Within LAK on r²SCAN geometries, an O atom (bonded to 3 In; 3.32 Å from the defect) at an O vacancy (charge 0; the missing O was bonded to 4 In; nearest metals In at 2.0 Å, In at 2.1 Å, In at 2.5 Å, In at 2.5 Å and Ga at 3.5 Å) in amorphous InGaZnO4 with a low mass density of 5.53 g cm⁻³ (remark: such values missed their lab check; a learned potential made the glass) is found to have a C_Q(¹⁷O) of 4.61 MHz.